DFT results

Within PBE0-D3(BJ)//ωB97X-D3(BJ), the gas-phase dissociation WO2Et2 → WO2Et + C2H5 (remark: not checked against measurements) is found to have a bond dissociation energy (BDE) at 0 K of 3.14 eV.

a superlattice of alternating (111) layers of perovskite SrTiO3 and LaScO3 (1 and 1 cation planes in turn, stress-free, space group Pc, pseudocubic axes a ≤ b ≤ c) was studied in DFT (LDA) (remark: the same calculation in r2SCAN+rVV10 missed its lab check; the cell is polar, so this may be a frozen ferroelectric's response; omits the quantum motion that keeps real SrTiO3 non-polar), where its soft-mode frequency along the a axis equals 139 cm-1, its soft-mode frequency (E ∥ b) equals 167 cm-1, its soft phonon frequency for polarization along c equals 167 cm-1, its proportion of the ionic dielectric response along a arising from the soft phonon equals 0.12, its fraction of the b-axis ionic permittivity due to the soft mode equals 0.14 and its soft-mode fraction of the ionic dielectric constant along c equals 0.14.

The reaction CH3* + H* → CH4(g) (recombinative desorption) at two bonded surface atoms (Ga-CH3 and As-H) on otherwise clean In0.5Ga0.5As(110) surface (periodic surface cell, 1.46 nm²) was studied in rev-vdW-DF2//r²SCAN+rVV10 (remark: r2SCAN+rVV10 missed its lab check on barriers; a higher saddle may lie on the way; one random arrangement of the alloy), where its activation energy equals 1.40 eV and its backward barrier from the adsorbed products equals 1.89 eV.

Within r²SCAN on HSE06 geometries, the F(i)–C(O) center in low quartz (SiO2) (charge 0, spin 1/2, about C1 symmetry, nucleus: Si with 3 O at 1.61 Å and 1 C at 1.82 Å, 1.82 Å from the atom with the most spin, mean of 2 alike) (remark: the isotropic part lacks core polarization) is found to have a ²⁹Si Fermi contact term of 52.4 MHz and an anisotropic ²⁹Si hyperfine constant b (A∥ = a + 2b) of -2.10 MHz.

Within ωB97M-V//ωB97X-D3(BJ), the gas-phase dissociation Cu(OH)(Me-amd) → Cu(Me-amd) + OH (Me-amd: N,N'-dimethylacetamidinato) (remark: not checked against measurements) is found to have a bond dissociation energy (BDE) at 0 K of 3.16 eV.

The etch step (*Ge)(*GeH)(*Si)SiH + H2O2(g) → (*Ge)(*GeH)SiH(OH) + *Si(OH) (H2O2 breaking the Si-Si back bond) on H-terminated Si0.5Ge0.5(100)-(2×1) with one H per dimer atom (target Si bound before the step to H at 1.49 Å, another Si at 2.36 Å and two Ge neighbours at 2.40 and 2.45 Å, 2.36 Å bond severed, in-plane cell area 1.22 nm²) was studied in r²SCAN+rVV10 (remark: not checked against measurements; one random arrangement of the alloy), where its energy change on forming the product from the separated reactants equals -4.29 eV.

Within HISS, the Cl_O defect in a-In-Ga-Zn-O with a cation ratio of In:Ga:Zn = 1:3:2 (on the oxygen site formerly bound to gallium at 1.84 and 2.01 Å and to zinc at 1.98 and 2.16 Å, Fermi energy at the conduction band edge, with respect to ½Cl2 and ½O2) (remark: a learned potential made the glass; not checked against measurements; one site in one model; a lower form of another sort isn't counted) is found to have a formation energy in charge state +1 of 3.65 eV.

the electron-attachment-induced cleavage of vapor-phase GeHF2Cl into neutral GeHF2 and the atomic chlorine anion was studied in CCSD(T)//ωB97X-D3(BJ) (remark: not checked against measurements), where its thermochemical threshold Eth(0 K) equals 0.65 eV.